DFT results

Compound, Theory, Remark, Result
gas-phase reaction TiCp2Cl2 + NH3 → TiCpCl2(NH2) + CpH, PBE0-D3(BJ), not checked against measurements; the barrier from the reactants' complex may be much higher, "one-step barrier height in enthalpy at 298 K with respect to the free reactants 103.6 kJ mol⁻¹; ΔS‡ (298 K, 1 bar), one step, relative to separated reactants -128 J/(mol K)"
gas-phase reaction MoCpMe(CO)3 + NH3 → MoCp(NH2)(CO)3 + CH4, CCSD(T)//PBE0-D3(BJ), not checked against measurements; the barrier from the reactants' complex may be much higher, one-step barrier height in enthalpy at 298 K with respect to the free reactants 235.3 kJ mol⁻¹
gas-phase reaction In(OEt) → In(OH) + C2H4, r²SCAN-D4//PBE0-D3(BJ), not checked against measurements, one-step enthalpy of the transition state relative to the reactants at 298 K 246.3 kJ mol⁻¹
gas-phase reaction Zn(NEt2)2 + NH3 → Zn(NH2)(NEt2) + HNEt2, r²SCAN-D4//PBE0-D3(BJ), not checked against measurements; the saddle lies below the separated products; the barrier from the reactants' complex may be much higher, one-step barrier height in enthalpy at 298 K with respect to the free reactants -1.0 kJ mol⁻¹
the gas-phase oxidative addition Pt(CH2CHCH2)2 + HI → PtH(CH2CHCH2)2I, r²SCAN-D4//ωB97X-D3(BJ), the same calculation in ωB97M-V missed its lab check on activation energies, activation enthalpy at 298 K relative to the separated reactants on the singlet surface 4.4 kJ mol⁻¹
the gas-phase reaction SnCl3(OiPr) → SnCl3(OH) + propene, ωB97M(2)//PBE0-D3(BJ), not checked against measurements, one-step enthalpy of the transition state relative to the reactants at 298 K 227.8 kJ mol⁻¹
gas-phase reaction Ta(OEt)5 + H2 → TaH(OEt)4 + EtOH, r²SCAN-D4//PBE0-D3(BJ), not checked against measurements; the saddle lies below the separated products, one-step barrier height in enthalpy at 298 K with respect to the free reactants 104.6 kJ mol⁻¹
gas-phase reaction VCp2 + HF → VCpF + CpH, r²SCAN-D4//PBE0-D3(BJ), not checked against measurements; the saddle lies below the separated products; the barrier from the reactants' complex may be much higher, one-step barrier height in enthalpy at 298 K with respect to the free reactants 44.2 kJ mol⁻¹
gas-phase reaction Si(OEt)4 + H2S → Si(OEt)3(SH) + EtOH, PBE0-D3(BJ), not checked against measurements; the barrier from the reactants' complex may be much higher, "one-step barrier height in enthalpy at 298 K with respect to the free reactants 108.7 kJ mol⁻¹; ΔS‡ (298 K, 1 bar), one step, relative to separated reactants -168 J/(mol K)"
the gas-phase reaction VH4 + NH3 → VH3(NH2) + H2, CCSD(T)//PBE0-D3(BJ), not checked against measurements; a large T1 diagnostic; the reactants first form a complex; the barrier from the reactants' complex may be much higher, one-step barrier height in enthalpy at 298 K with respect to the free reactants -60.7 kJ mol⁻¹
the gas-phase reaction InCl2(OEt) → InHCl2 + MeCHO, ωB97M-V//PBE0-D3(BJ), not checked against measurements, one-step enthalpy of the transition state relative to the reactants at 298 K 116.4 kJ mol⁻¹; single-step barrier height in Gibbs free energy at 298 K and 1 bar 118 kJ mol⁻¹; single-step barrier height in Gibbs free energy at 500 K and 1 bar 119 kJ mol⁻¹; single-step barrier height in Gibbs free energy at 700 K and 1 bar 118 kJ mol⁻¹
oxidative addition Rh(CH2CHCH2)(CO)2(g) + CH3CH2I(g) → Rh(CH2CHCH2)(C2H5)I(CO)2(g), PW6B95-D3(BJ)//ωB97X-D3(BJ), the same calculation in ωB97M-V missed its lab check on activation energies; backside and radical paths weren't searched, activation enthalpy at 298 K relative to the separated reactants on the singlet surface 135.1 kJ mol⁻¹
gas-phase protolysis Rh(C2H4)2Cp + CH3OH → Rh(C2H4)2(CH3O) + CpH, PBE0-D3(BJ)//ωB97X-D3(BJ), the same calculation in ωB97M-V missed its lab check on activation energies; the saddle lies below the separated products, activation enthalpy at 298 K relative to the separated reactants on the singlet surface 118.4 kJ mol⁻¹
gas-phase reaction Mg(OMe)2 + H2O → Mg(OH)(OMe) + MeOH, ωB97M-V//PBE0-D3(BJ), not checked against measurements; the saddle lies below the separated products; the reactants first form a complex; the barrier from the reactants' complex may be much higher, one-step barrier height in enthalpy at 298 K with respect to the free reactants -79.5 kJ mol⁻¹; single-step Gibbs energy of the transition state relative to separated reactants at 298 K and 1 bar -40 kJ mol⁻¹; single-step Gibbs energy of the transition state relative to separated reactants at 500 K and 1 bar -13 kJ mol⁻¹; single-step Gibbs energy of the transition state relative to separated reactants at 700 K and 1 bar 13 kJ mol⁻¹
gas-phase reaction Si(CH3)3(N(CH3)2) → SiH(CH3)3 + CH3NCH2, PBE0-D3(BJ), the same calculation in ωB97M-V missed its lab check on main-group barriers, "Eyring activation enthalpy at 298 K (single step) 329.7 kJ mol⁻¹; transition-state entropy relative to reactants at 298 K and 1 bar, one step -9 J/(mol K)"
gas-phase reaction Al(C2H5)2Cl → AlH(C2H5)Cl + C2H4, r²SCAN+rVV10//PBE0-D3(BJ), the same calculation in ωB97M-V missed its lab check on main-group barriers; the saddle lies below the separated products, Eyring activation enthalpy at 298 K (single step) 119.8 kJ mol⁻¹